According to PET-OMAD-S (machine-learned potential), intermetallic In₃AuBi₄ (I4̄2m, No. 121) has a volume of 36.3 Å³ per atom.
At the r²SCAN level, Hf2GaC (R-3m) shows a volume of 16.1 Å³ per atom.
At the rVV10 level, ordered Mo₀.₇₅W₀.₂₅S₀.₂₅Se₁.₇₅ (Pm, No. 6) shows a volume of 21.0 Å³ per atom.
According to GGA-PBEsol, the sodium zirconium nitride NaZr₂N₃ (P3̄m1, No. 164) has a volume of 12.7 Å³ per atom.